crystal & space group & functional & result \\
\hline
Ni$_2$Ge$_3$ & No. 62 & r2SCAN & resistivity–mean free path product along the worst axis 75.3 ×10⁻¹⁶ Ω m² \\
Nb$_3$WB$_4$ & No. 6 & r2SCAN & formation enthalpy -0.74 eV atom⁻¹ \\
La4NTeSe2 & Cmcm & r2SCAN+rVV10 & CIELAB lightness L* 49; a* coordinate in CIELAB color space 6; CIELAB b* -4; metric chroma C*$_{ab}$ 7 \\
C$_{17}$H$_{15}$ClO & No. 2 & r2SCAN+rVV10 & absolute value of eQV_zz/h at the chlorine nucleus 67.0 MHz; highest pure quadrupole resonance frequency of chlorine 33.6 MHz \\
Ca$_2$NiP$_2$ & No. 12 & r2SCAN & minimum Ni–P interatomic distance 2.18 Å; minimum Ca–P interatomic distance 2.93 Å \\
PtGeSi & P21/c & r2SCAN & mean Bader basin volume V$_{Bader}$ of Pt 22.7 Å3; mean Bader basin volume V$_{Bader}$ of Ge 17.1 Å3; mean Bader basin volume V$_{Bader}$ of Si 13.1 Å3 \\
Tl2PdI2Cl4 & C2/m & HSE06 & computed band-gap energy 1.16 eV \\
PbZrS$_3$ & No. 62 & r2SCAN shifted to the HSE06 gap & computed excess of the optical onset over the energy gap 0.28 eV; energy at which direct absorption first reaches 10 per micrometre 2.73 eV; 589 nm absorption coefficient due to k-conserving transitions 0.24 per μm; ideal PCE at 0.5 μm absorber thickness (direct transitions only) 15.6 % \\